Calculated properties

| compound | space group | method | result |
|---|---|---|---|
| K$_2$CdSnBr$_6$ | R3, rhombohedral | r²SCAN+rVV10 | calculated minimum direct band gap with spin-orbit coupling 2.55 eV |
| GeF3 | R-3 | r2SCAN meta-GGA | V$_{zz}$ at the F nucleus 15.1 ×10²¹ V/m²; asymmetry parameter η of the F EFG tensor 0.18 |
| Rb$_6$RaI$_8$ | Fm$\bar{3}$m, cubic | r²SCAN+rVV10 | atomic volume 52.1 Å³/atom |
| Nd2Ni2Cd | P4/mbm | r2SCAN meta-GGA | absorptive part of the interband relative permittivity at 0.5 eV 96; absorptive part of the interband relative permittivity at 0.75 eV 59; absorptive part of the interband relative permittivity at 1 eV 45; absorptive part of the interband relative permittivity at 1.25 eV 30; absorptive part of the interband relative permittivity at 1.5 eV 27; absorptive part of the interband relative permittivity at 2 eV 21 |
| La$_2$Pt$_4$InSi$_3$ | P$\bar{4}$m2, tetragonal | r2SCAN meta-GGA | hyperbolic bandwidth 0.00 eV; mean imaginary dielectric constant ε₂ due to interband transitions at wavelengths of 800 to 2500 nm 34 |
| CaAg$_4$Al$_4$ | I4/m, tetragonal | r2SCAN meta-GGA | V$_{zz}$ at the Al nucleus -1.92 ×10²¹ V/m²; asymmetry parameter η of the Al EFG tensor 0.06; Al quadrupolar coupling constant C$_Q$ (absolute value) 6.80 MHz; maximum aluminum nuclear quadrupole resonance (NQR) frequency 2.04 MHz |
| MnGaCl$_5$ | C2/c, monoclinic | r²SCAN+U+rVV10 | electron effective mass 0.62 m0 |
| La6Al2SiSe14 | P3 | r²SCAN+rVV10 | convex hull distance ΔE$_{hull}$ 0.0 meV per atom; cohesion energy 5.14 eV/atom; ρ 5.56 g/cm³ |